First-principles data

HSE06 gives a stack of pseudomorphic Si0.5Ge0.5 on Si(001) (interface index 2) (remark: this method missed its lab check) a valence band offset (VBM of Si0.5Ge0.5 less that of Si) of 0.51 eV.
PBEsol with a finer k-mesh on r²SCAN+rVV10 geometries predicts that a short-circuited metal-ferroelectric-metal capacitor of P4mm PbTiO3(001) with SrO-terminated SrRuO3(001) as the metal (17 cation planes thick, ending in TiO2, cubic perovskite SrRuO3 strained to fit the film, abrupt single-domain model, with Hf in place of all the outermost cations at its top interface, at the bottom electrode) (remark: the same calculation in r2SCAN+rVV10 missed its lab check; sensitive to spin; a band edge is near the Fermi level in r2SCAN+rVV10, so carriers may spill into the film; carriers spilled into the film in r2SCAN+rVV10, so barriers and fields reflect a pinned band edge, not the interface; includes any change in the interface's bonding) has an n-type SBH difference between polarization states (away from minus toward the electrode) of 1.55 eV.
r2SCAN predicts that C migration by the vacancy mechanism in bixbyite In2O3 (Ia-3) (path: the lowest for long-range travel, on O's site, paired with a vacancy of O, charge 0) (remark: depends on the cell's size; not checked against measurements) has a migration barrier of 2.01 eV.
ωB97M-V/SMD//B3LYP-D4 with no outer waters gives the aqueous conversion of [Hf(C3H2O4)(OH)4]²⁻ (octahedral, singlet, ligand bound by 2 carboxyl O) to [Hf(C3H2O4)(OH)4(H2O)]²⁻ (octahedral, singlet, ligand bound by 1 carboxyl O) (balanced by liquid water; ligand, in any protonation state: malonate) (remark: not checked against measurements) a ΔG° at 25 °C of 35.2 kJ mol⁻¹.
r2SCAN predicts that the C–N complex (C(Si)–N(i)) in diamond cubic Si (charge +1, Cs symmetry, local vibrational mode: the 5th highest of 5) has a harmonic vibrational wavenumber of 556 1/cm and a harmonic frequency with ¹³C substituted for ¹²C at the defect C atom of 540 1/cm.
CCSD(T)//ωB97X-D3(BJ) predicts that gaseous MnI2 (name: manganese diiodide) (remark: not checked against measurements) has an adiabatic IP of 9.58 eV and an adiabatic electron affinity (AEA) of 1.52 eV.
RPBE//rev-vdW-DF2 predicts that adsorbed MoOCl3 on Mo(110) (remark: the same calculation in rev-vdW-DF2 missed its lab check on binding energies; some starts fell apart, so it may be short-lived) has a harmonic Gibbs free energy of adsorption at 10 Pa and 200 °C of -1.65 eV, a harmonic Gibbs free energy of adsorption at 10 Pa and 300 °C of -1.34 eV and a harmonic Gibbs free energy of adsorption at 10 Pa and 400 °C of -1.04 eV.
BEEF-vdW on rescaled rev-vdW-DF2 geometries gives B in place of one Ti atom 2.2 Å below the TiN(100) surface (B relaxes off the site) (remark: the same calculation in rev-vdW-DF2 missed its lab check on pure metals; run without spin, though it may be magnetic; reference state: run without spin, though it may be magnetic) a seg. energy (ref. like site at depth 4.2 Å, negative favors this site) of 0.07 eV.